formula; space group; theory; bulk modulus [GPa]
ScOH; Fddd, no. 70; GGA-PBE; 123